Calculated properties

Compound & Space group & System & Functional & Density of states within about 0.4 eV of the Fermi level [states/eV per atom] \\
\hline
TiNbC$_{2}$ & R$\bar{3}$m & $\mathrm{Mo_{Ti}}$ center, 1 in 7 & DFT (r2SCAN) & 0.320 \\